Crystal & Symmetry & System & Method & Remark & Result \\
\hline
OsSi & Pm-3m & free-standing (100) slab, 0.73 nm thick,, 5 atomic layers, Si-terminated on both sides, T = 300 K, transport along [011] & RPBE on rescaled r2SCAN geometries & not checked against measurements; a lower magnetic state may have been missed; functionals differ widely on its moments & ballistic conductance per width 9.05 G₀/nm; ballistic conductance per cross-sectional area 0.944 ×10¹⁵ S/m²; ratio to the bulk's ballistic conductance per area 1.97; ratio to the bulk's conductivity (at the same constant relaxation time) 0.700 \\
zinc-blende Si$_{0.5}$Ge$_{0.5}$ & F-43m & $\mathrm{Zn_{Si}}$ defect, an ordered alloy, charge 0, spin 1, about C3v symmetry, nucleus: Si with 4 Ge at 2.40 to 2.41 Å, 2.4 Å from the atom with the most spin, mean of 6 alike & r2SCAN on HSE06 geometries & probably depends on the cell's size & net spin on the atom (in its Voronoi cell) 0.031 electrons \\
Se-doped InGaZnO$_4$ (R3m, 11.1% of Ga sites substituted, 1.4×10²¹ cm⁻³) & - & non-SOC calculation, crystal with distinct Ga and Zn layers, ordered array of charge-neutral dopants, local symmetry C$_s$, undoped lattice constants from r2SCAN & r²SCAN & not checked against measurements; another form is close in energy, and other methods may prefer it & shift on doping of the lowest level into which the valence band edge splits (minority spin) -0.158 eV; spectral weight of the lowest level into which the valence band edge splits (minority spin) 8 %; shift on doping of the second-lowest level into which the valence band edge splits (minority spin) 0.001 eV; spectral weight of the second-lowest level into which the valence band edge splits (minority spin) 84 % \\
bare monoclinic HfO2(001) & - & C atom (bonded to 3 C, and to Hf of the surface) of intact adsorbed Ru(EtCp)2, coverage 0.95 per nm² & r2SCAN ΔSCF on r2SCAN+rVV10 geometries & its lab check passed, but had no case like this; the surface is metastable, as it has a lower form; partly dissociated, with a bond stretched by over 18%; a bond of the surface opens; less sure, as electrons probably drifted into a level that the hole pulls down & core-level C 1s binding energy (from the vacuum level of the adsorbate-free surface, calibrated to one measured line) 289.85 eV \\
monoclinic ZrO2 & P21/c & Ta on Zr's site next to interstitial O, charge 0, spin 1/2, about C1 symmetry, nucleus: Zr with 7 O at 2.06 to 2.30 Å, 3.12 Å from the atom with the most spin & DD-PBE0 on HSE06 geometries & this charge is never the stable one & net spin on the atom (in its Voronoi cell) -0.008 electrons \\
aqueous cleavage of the Si-P bond in SiF$_3$-PH$_2$ (cluster model of phosphorus-doped silicon) by OH⁻ & - & extra explicit waters: 3, etchant: 1 M, mechanism: associative & LC-ωPBE-D3(BJ)/SMD//B3LYP-D4 & this method missed its lab check; in ωB97M-V/SMD it lies below a neighboring minimum, so is no barrier from that side & Gibbs energy of the third transition state relative to the separated reactants (H transfer, 25 °C) -29.8 kJ/mol \\
4H-SiC & P63mc & B on Si's site next to Mg on Si's site, on the quasi-cubic site of Si and the quasi-cubic site of Si, net spin 2 μB at charge -1 and 1 μB at charge -2 & HISS + one-dimensional multiphonon theory with HSE06 coupling & the spin is unsure; from an extrapolated curve; other routes probably dominate; such values missed their lab check badly, and real capture can be far faster & direct multiphonon capture cross-section at 300 K (hole capture at charge -2) 1e-15 cm² \\
Rh & Fm-3m & Y diffusion by exchange with a vacancy, substituting for Rh, as a complex with a vacant Rh site & r²SCAN & - & Bader charge of Y (at the transition state) 1.62 e; magnetic moment of Y (at the transition state) 0 μB; relaxation volume (at the transition state) 7.4 Å³; shortest Y-Rh distance (at the transition state) 2.67 Å \\
cubic BN (F-43m) with O on 3.12% of the N sites (2.7×10²¹ cm⁻³) & - & periodic array of neutral dopants, at the undoped r2SCAN lattice, no spin-orbit coupling & r²SCAN & the same calculation in HSE06 missed its lab check & theoretical change in the band gap (undoped host with as many electrons in jellium) -0.023 eV; optical effective mass (undoped host with as many electrons in jellium) 0.441 m_e; unscreened plasma energy (undoped host with as many electrons in jellium) 2.88 eV \\
a-SiO$_2$ with 4.1 F atoms/nm² & - & etch step (*O)3SiF + HF(g) → (*O)2SiF2 + *OH (HF breaking the Si-O back bond), Si center, neighbors before reaction F (1.56 Å), O (1.61 Å), O (1.62 Å) and O (1.64 Å), scission of the 1.64 Å bond, 1.45 nm² cell & HSE06-D3(BJ)//r2SCAN+rVV10 with a ωB97M-V cluster correction & r2SCAN+rVV10 missed its lab check on barriers; one patch of a glass that a learned potential made; one site of one small amorphous model; the surface is metastable, as it has a lower form & activation barrier (from the adsorbed state) 1.29 eV; transition-state energy (relative to the separated reactants) 1.03 eV; reverse barrier 2.22 eV; overall barrier (largest rise from any state to a later one) 1.29 eV \\
Rh$_2$Si & Pnma & Co$_2$Si-type, b < a < c, uniaxial tension along [001], all other stress components relaxed & r²SCAN & - & volume change (at 15% tensile strain) 3.3 %; volume change (at 17.5% tensile strain) 4.0 %; volume change (at 20% tensile strain) 4.7 %; volume change (at 22.5% tensile strain) 5.4 % \\
an As dangling bond (backed by two Ga and one As) near the interface of Al2O3 on As-terminated GaAs(001) & - & 1.6 Å into the GaAs from interface 2, the lower As-terminated (001) face of GaAs against Al2O3, total charge 0, reaction: among the atoms of As-H + HF, a step that breaks As-H, As-H, Ga-As and Al-F and forms As-As, As-H, Ga-H, Al-F, O-Al and Al-F & RPBE & one path at one site in one model; an end point may not be fully relaxed; the path dips below its start; not checked against measurements & reaction energy (final less initial state) 0.51 eV \\
amorphous HfO2 and amorphous SiO2 between TiN(001) electrodes with 1.7 more O per nm² & - & Ti atom (bonded to 6 N at 1.72 to 2.54 Å; bonded to the added N; 0.4 Å outside the electrode's outer plane against the amorphous SiO2) at N on O's site (2.1 Å into the amorphous SiO2 from the electrode's outer plane) in a stack & PBEsol ΔSCF on r2SCAN geometries & atoms' shifts narrowly missed their lab check; one small model of the interface; the stack has a lower, rebuilt form & core-level Ti 2p binding-energy shift (relative to the same atom without the defect) -0.77 eV; initial-state part of the Ti 2p shift (relative to the same atom without the defect) -1.33 eV; final-state (screening) part of the Ti 2p shift (relative to the same atom without the defect) 0.56 eV \\
amorphous InGaZnO$_4$ cooled from the melt at 3 K/ps & - & O atom (bonded to 3 In and 1 Ga; 3.29 Å from the defect) at an O vacancy (charge 0; the missing O was bonded to 1 In, 1 Ga and 1 Zn; nearest metals Zn at 1.5 Å, In at 1.6 Å, Ga at 2.6 Å, Ga at 3.3 Å and In at 3.7 Å) & r²SCAN & such values missed their lab check; a learned potential made the glass & quadrupole coupling C_Q of ¹⁷O 3.45 MHz; field-gradient asymmetry η 0.61 \\
argutite (GeO$_2$) & - & $\mathrm{Os_{Ge}}$ defect, spin-polarized, total moment 3 μB at charge state +1 and 2 μB at charge state 0 & HSE06 + one-dimensional multiphonon theory & the spin is unsure; other routes probably dominate; such values missed their lab check badly, and real capture can be far faster & direct multiphonon capture cross-section at 150 K (hole capture at charge 0) 5.3e-23 cm²; direct multiphonon capture cross-section at 450 K (hole capture at charge 0) 9.3e-23 cm²; direct multiphonon capture coefficient at 300 K (hole capture at charge 0) 6e-16 cm³/s; activation energy of the capture cross-section near 300 K (hole capture at charge 0) 0.02 eV \\
V_O near the orthorhombic HfO$_2$(100)/amorphous SiO$_2$ interface & - & 3.0 Å into orthorhombic HfO$_2$ from interface 2, site bonded to 4 Hf & HSE & one site in one model; this method missed its lab check & isotropic Hf-177 hyperfine coupling of the atom with the most spin (charge state +1) 105.2 MHz \\
F-substituted α-Al$_2$O$_3$(1-102) (initially bare, 8.2 O replaced per nm², 2 F per replaced O) & - & removal of one surface atom as AlF3(g), simulation cell with a 1.22 nm² cross-section parallel to the surface & r2SCAN+rVV10 & not checked against measurements; a rebuilt layer, which a real surface needn't reach; an upper bound & removal energy (at the easiest site found, with any ligands taken from the surface) 4.10 eV \\
a-SiOₓ (x = 1.5, Si$_{44}$O$_{66}$ model) & - & one He atom, lowest-energy solute site in one amorphous cell, centred 3.02 Å from the nearest atom of the solute-free host, minimum solute–host separation r(He–O) = 3.03 Å & r2SCAN+rVV10 & not checked against measurements; the glass is a bond-switching model & solution energy (from the free gas, negative if bound) -0.05 eV; zero-point correction to the solution energy 0.02 eV \\
amorphous ternary oxide containing indium and gallium in a mole ratio of 1 to 5 & - & O atom (bonded to 1 In and 2 Ga; 3.37 Å from the defect) at interstitial H (charge -1; as H on metal; nearest metals Ga at 1.6 Å, In at 2.3 Å, Ga at 3.0 Å, In at 3.1 Å and Ga at 3.2 Å) & r²SCAN & not checked against measurements; a learned potential made the glass; usually not the lowest form at this charge; without the cell's charged background, about 0.2 eV higher per unit of positive charge; with the core hole its sign may differ & initial-state O 1s binding-energy shift (relative to its element's mean in the defect-free film) -0.06 eV; initial-state O 1s binding-energy shift (relative to the same atom without the defect) -0.01 eV \\
AlTiN$_2$ & I4$_1$/amd & $\mathrm{I_{i}}$ defect, energetically most favorable site, I supplied by HI precursor, H$_2$ given off & r2SCAN+rVV10 on rescaled r2SCAN geometries & not checked against measurements; the small cell strains the interstitial, raising its energy & solution energy (without zero-point energy) 14.50 eV; solution energy (with zero-point energy from r2SCAN) 14.54 eV \\
B- and P-doped silica glass with B:P:Si = 3:2:14 (simulated as Si$_{28}$B$_6$P$_4$O$_{75}$) & - & reaction Si-O + HBr → Si-Br + H-O of one molecule with one Si-O bond, at one Si–O–B site with a 140° angle, chosen for a low-energy product, scissile bond 1.6 Å, 4 O on the attacked Si, 1 B and 1 Si on the leaving O & r2SCAN on r2SCAN+rVV10 geometries & not checked against measurements; the glass is a bond-switching model & energy of the molecule beside the bond before it reacts (relative to the free gas and the empty glass) 0.02 eV \\
Re & P6$_3$/mmc & $\mathrm{F_{i}}$ defect, most stable position, F coordination: 4 Re & r²SCAN & rough, from a coarse k-mesh & relaxation volume 12.0 Å³ \\
hydrolytic cleavage in water of the silicon–bromine bond on a halogen-etched silicon surface modeled as a Si(SiH$_3$)$_3$–Br cluster & - & associative mechanism, in pure water, 4 extra water molecules treated explicitly & ωB97M-V/C-PCM//B3LYP-D4 & this method missed its lab check; in ωB97M-V/SMD it lies below a neighboring minimum, so is no barrier from that side & Gibbs energy of the second transition state relative to the separated reactants (Si-Br breaks and H transfer, 25 °C) 11.5 kJ/mol \\
the aqueous cleavage of the Si-Si bond of SiH2-SiH2 in the ring SiH2(SiH2)5 (a cluster model of amorphous silicon) by HF & - & 3 further explicit waters, etchant at 1 mol/L, associative path & r2SCAN-D4/SMD//B3LYP-D4 & this method missed its lab check; in ωB97M-V/SMD it lies below a neighboring minimum, so is no barrier from that side & Gibbs energy of the first transition state relative to the separated reactants (Si-F forms and 2 H transfers, 25 °C) 75.9 kJ/mol \\